When the (001) surface of Ba4Hf3S10 in I4/mmm (ending in S over Ba, from the bulk band edges) is calculated with r²SCAN+rVV10, the ionization energy is 4.41 eV.

When TlIn3S5(001) in #12 (outermost layer half a plane of In, subsurface S, from the bulk band edges) is calculated with r²SCAN, the ionization energy is 5.92 eV.

We ran r²SCAN+rVV10 on AgIn2SbTe2(116) in #119 (outermost layer AgIn2SbTe2, subsurface AgIn2SbTe2, from the bulk band edges) and found that its ionization energy is 4.92 eV.

We ran r²SCAN on the (10-10) surface of 2H-AgGaO2 in P63/mmc (ending in AgO2 over 2 Ga, from the bulk band edges) and found that its ionization energy is 5.86 eV.

When Cu2GeTeS2(110) in #44 (outermost layer half a plane of Te, subsurface Cu, from the bulk band edges) is calculated with r²SCAN, the ionization energy is 5.32 eV.

We ran r²SCAN on a (001) slab of matsubaraite (Sr4Ti5Si4O22) in #12 (outermost layer 2 O, subsurface Ti4O4, from the bulk band edges) and found that its ionization energy is 8.50 eV.

When the (001) surface of AgInTe2 in I-42d (ending in half a plane of Te over AgIn, from the bulk band edges) is calculated with r²SCAN+rVV10, the ionization energy is 4.65 eV.

We ran r²SCAN on the (1-10) surface of LaBN2 in P-1 (ending in N over B2N, from the bulk band edges) and found that its ionization energy is 4.24 eV.